First-principles data

At the r2SCAN level, La2TiBiO6 in P4/mmm shows a DOS within ~0.2 eV of E_F of 0.461 states/eV per atom.
At the PBE level, ordered HgS₀.₅Se₀.₅ in P-4m2 shows a cell parameter a of 4.339 angstrom, a cell length c of 6.139 angstrom, a calculated density of 7.361 g/cm3 and a mean nearest-neighbor separation of 2.637 angstrom.
At the PBE level, ordered PbGe₀.₅Si₂.₅ in Cmm2 (+1.6% uniaxial strain along [001]) shows a cell parameter a of 8.187 angstrom, a lattice parameter b of 8.230 angstrom, a cell length c of 6.073 angstrom, a calculated density of 5.093 g/cm3, a mean nearest-neighbor separation of 2.492 angstrom and a shortest bond length from Ge to its first coordination sphere of 2.473 angstrom.
At the PBEsol level, palladium ditelluride in P-3m1 shows a DOS within ~0.2 eV of E_F of 0.487 states/eV per atom and an avg. Fermi velocity v_F of 6.651 10⁵ m/s.
According to PBE, ErFe3BC2 in P63/mmc has a volume per atom of 11 A^3/atom.
At the r2SCAN level, Al₃B₅N₈ in Cm (+2% uniaxial strain along [100], other dimensions held) shows a calculated direct band gap of 3.861 eV.
At the optB88-vdW level, titanium dioxide in P6₂22 (+1% biaxial strain in the (10-10) plane) (remark: doubtful) shows an orientationally averaged effective hole mass (harmonic average) of 1.704 m_e. When unstrained TiO2 (anatase, I41/amd) is measured, the hole mass is 0.8 m_e.
At the PBEsol level, an ultrathin sheet of ordered CdS₀.₅Se₀.₅ (remark: doubtful) shows an E_vac − E_VBM of 4.9 eV.